Computed values

When SiCl(CH3)2 adsorbed on Ir(111) is calculated with rev-vdW-DF2, the d(Si_ads–Ir_surf), shortest is 2.33 Å, the d(Cl_ads–Ir_surf), shortest is 2.48 Å, the C–Si bond distance in the adsorbate is 1.88 Å and the Si–Cl bond distance in the adsorbate is 2.25 Å. When SiH2I adsorbed on Si-terminated IrSi(011) (axes b < a < c) is calculated with rev-vdW-DF2 (remark: some starts fell apart, so it may be short-lived), the d(Si_ads–Ir_surf), shortest is 2.31 Å, the d(H_ads–Ir_surf), shortest is 1.78 Å, the d(I_ads–Si_surf), shortest is 2.78 Å, the longest Si–H bond in the adsorbed species is 1.71 Å and the Si–I bond distance in the adsorbate is 2.64 Å.